Computed values

## CrMoSi2 [P21], (001)-oriented surface, 14.1 Å film
r²SCAN results
average distance from each atom to its closest neighbor: 2.380 Å
z_max − z_min of the slab's atomic positions: 12.41 Å
shortest nearest-neighbor distance: 2.316 Å

## GaInN2 [P3m1], P-for-N substitution (P_{N}) (site 3 of 6), 1 in 18
GGA-PBEsol results
energy of substitution: 0.95 eV

## HfSn3C4 [P-43m]
PET-OMat-S (machine-learned potential) results
volume: 16.5 Å³ per atom

## Pb3SSeTe [P3m1], Bi-for-Te substitution (Bi_{Te}), 1 in 4
GGA-PBEsol results
remark: doubtful: it includes the strain energy of another functional's geometry
energy of substitution: 1.51 eV

## In2AsBi [P4mm]
LDA results
density of states within about 0.2 eV of the Fermi energy: 0.275 states/eV per atom
⟨vF⟩: 5.400 10⁵ m/s

## GaLiS2 [P-3m1], (10-10)-oriented surface, 18.3 Å film
PBE+D3(BJ) results
CBM depth below vacuum: 4.82 eV

## ZrS [P63/mmc], (10-10)-oriented surface, 11.6 Å film
GGA-PBEsol results
work function Φ: 3.76 eV

## Sb2AsS2 [C2/m], (110)-oriented surface, 7.3 Å film
revPBE+D3(BJ) results
ionisation energy: 5.22 eV